First-principles data

formula & system & theory & remark & result \\
\hline
AlN(0001) with 3/4 ML of F (1 ML = one per top-layer Al atom) & surface Al atom (bonded to 3 N, and to N of the adsorbate; 1.7 Å below the adsorbate-free surface's top heavy atom) beside intact adsorbed HNMe2, adsorbed at an areal density of 1.00/nm² & r²SCAN on r²SCAN+rVV10 geometries & the slab has an unscreened polarization field; a bond of the surface opens & Bader atomic charge q(Al) in the electronic ground state 2.40 e; Q_Bader of Al (final state, incl. core-hole charge) 2.65 e \\
amorphous Al2O3 bearing 7.2 fluorine atoms per square nanometer & surface Al atom (bonded to 4 O and F, and to O of the adsorbate; 1.9 Å below the adsorbate-free surface's top heavy atom) beside intact adsorbed CO2, adsorbed at an areal density of 0.90/nm² & r²SCAN on r²SCAN+rVV10 geometries & one small patch, and a learned potential made the glass; the surface is metastable, as it has a lower form & Bader atomic charge q(Al) in the electronic ground state 2.53 e; Q_Bader of Al (final state, incl. core-hole charge) 2.99 e \\
hydroxylated (001) face of anatase-phase TiO2 bearing 4.7 terminal OH groups per square nanometer & Al atom (in C4H10AlO; bonded to O and C, and to 2 O of the surface) of the adsorbed product of the step O-H* + AlMe2(OiPr) → O-AlMe(OiPr)* + CH4, adsorbed at an areal density of 0.78/nm² & r²SCAN on r²SCAN+rVV10 geometries & the real surface's full reconstruction is left out; the product may have lower forms & Bader atomic charge q(Al) in the electronic ground state 2.42 e; Q_Bader of Al (final state, incl. core-hole charge) 2.77 e; Bader electrons gained by the adsorbate upon core-hole creation (overestimates the charge transfer) 0.27 \\